{"compound": "rhombohedral Ge4 S7 Se1", "space_group": "#160", "method": "GGA-PBE", "formation energy per atom [eV/atom]": -0.17}
{"compound": "monoclinic Ga1 Nb1 O8 Rb8", "space_group": "#12", "method": "SevenNet-l3i5 (machine-learned potential)", "formation energy per atom [eV/atom]": -1.44}
{"compound": "Ba4SrCr5O14", "space_group": "P-3m1", "method": "PBE+U", "formation energy per atom [eV/atom]": -2.64}
{"compound": "tetragonal Cs3 H1 I2", "space_group": "#123", "method": "PBE+D3(BJ)", "formation energy per atom [eV/atom]": -1.16}
{"compound": "monoclinic Li1 Ni1 S2 Se2", "space_group": "#10", "method": "GGA-PBE", "formation energy per atom [eV/atom]": -0.40}
{"compound": "orthorhombic Mo3 O8 W1", "space_group": "#65", "method": "GGA-PBE", "formation energy per atom [eV/atom]": -1.92}
{"compound": "FePtNi2", "space_group": "P3m1", "method": "GGA-PBEsol", "remark": "doubtful: it includes the strain energy of another functional's geometry", "formation energy per atom [eV/atom]": 0.04}
{"compound": "Rb2NiTe2", "space_group": "Immm", "method": "RPBE", "remark": "doubtful: it includes the strain energy of another functional's geometry", "formation energy per atom [eV/atom]": -0.64}